Computed values

When La$_{2}$Pt$_{4}$ZnGa$_{3}$ [P$\bar{4}$m2, no. 115] is calculated with hybrid DFT (HSE06), the DOS within ~0.4 eV of E$_{F}$ is 0.550 states/eV per atom.
We ran hybrid DFT (HSE06) on a (100) slab of Pt$_{5}$Al [C2/m, no. 12] (5.7 Å film) and found that its electron work function is 5.36 eV.